DFT results

With MACE-MPA-0 (machine-learned potential), we obtain for the (110) facet of tetrataenite (NiFe) (slab thickness = 7.0 Å) a γ_surf of 2.6 J m⁻².

With PET-OMat-S (machine-learned potential), we obtain for the (010) surface of SnGeTe2 [Cm] (10.7 Å film) a γ_surf of 0.3 J m⁻².